{"formula": "ScNi2Zn2", "sg": "C2/m", "xc": "DFT-r2SCAN", "states at the Fermi level per eV per atom of its element (Sc 3d)": 0.67, "states at the Fermi level per eV per atom of its element (Ni 3d)": 0.51, "states at the Fermi level per eV per atom of its element (Zn 3d)": 0.008}